Calculated properties

HSE gives cubic Na3PaTe4 (I-43m) a computed VBM–CBM gap of 1.42 eV.
GGA-PBEsol predicts that monoclinic Cl5CsLi3Na (Pm) has a heat of formation of -1.88 eV per atom.
r²SCAN, from the optical spectrum predicts that hexagonal AlCaSi (P-6m2) has a free-carrier plasma frequency ω_p of 3.46 eV.
r²SCAN+rVV10 predicts that monoclinic I4ScZr (Cm) has an average volume per atom of 33.0 Å³ per atom.
r²SCAN+rVV10 gives trigonal Br3LuSe2W (P3) a heat of formation of -1.42 eV per atom.
the Bethe-Salpeter equation (on r²SCAN's bands) gives orthorhombic N2NaNb (Pna21) an E_b^BSE (lowest singlet exciton) of 0.367 eV, a first bright exciton energy above S_1 of 0.000 meV, a splitting between the lowest singlet and the first non-dark singlet of 0.000 meV, a total oscillator strength per unit volume of the lowest-energy bright exciton of 2.65 per nm³, an oscillator strength of the first bright exciton along its strongest polarization direction of 7.9 per nm³ and a ΔE_ST of 82.6 meV.
Measurements on SeTeTi (CdI2 type, P-3m1) find a density of 5.79 g/cm³ (X-ray diffraction). r²SCAN+rVV10 gives trigonal SeTeTi (P-3m1) a mass per unit volume of 5.63 g/cm³, a formation energy with respect to competing phases of -4 meV per atom, an atomisation energy per atom of 4.45 eV per atom and a DOS at E_F of 0.31 per eV per atom.
r²SCAN, from the Fermi surface predicts that orthorhombic NiPTi (Pnma) has a mean plasma frequency of 2.21 eV.
r²SCAN+rVV10 predicts that CsLi2Cl3 (I4/mmm) has a net magnetization of 0.00 μB per atom.
PET-MAD, harmonic, on a structure that the potential relaxed and DFT didn't gives tetragonal As3Cd4Cs (P4/mmm) (element: Cs) a lowest Γ-point optical phonon frequency from a machine-learned potential (negative if imaginary) of 40 cm^-1, an ω_max(Γ) (MLIP, no LO-TO splitting) of 183 cm^-1, a minimum phonon frequency over cell-doubling q-points with a machine-learned interatomic potential (negative values denote imaginary frequencies) of 18 cm^-1, a largest imaginary phonon frequency from a machine-learning potential (given as negative, 0 if none) of 0 cm^-1, a highest phonon wavenumber calculated with a machine-learning force field of 190 cm^-1 and an average phonon frequency from a machine-learning interatomic potential of 99 cm^-1.
r²SCAN gives LiTlCdO3 (Pmn21) a heat of formation of -1.24 eV per atom.
GGA-PBE predicts that cubic GaGeLi2 (Fm-3m) has a lowest Drude plasma frequency in any crystal direction of 7.92 eV, a largest principal value of the plasma frequency tensor of 7.92 eV, a Fermi velocity (RMS average) of 11.71 10⁵ m/s, a bulk resistivity times mean free path, ρ_0λ of 9.5 10⁻¹⁶ Ω m², a resistivity × electron MFP, best axis of 9.5 10⁻¹⁶ Ω m² and a ρλ along the worst axis of 9.5 10⁻¹⁶ Ω m².